Crystal & Space group & Case & Functional & ²⁷Al quadrupolar coupling constant [MHz] & Site spin magnetisation (Voronoi-cell integration) [electrons] \\
\hline
wurtzite AlN & No. 186 & S-Si pair (SN–SiAl), charge +1, spin 1/2, about Cs symmetry, nucleus: Al with 4 N at 1.87 to 1.90 Å, 4.94 Å from the atom with the most spin, mean of 2 alike & PBEsol on HSE06 geometries & 1.86 & 0.008 \\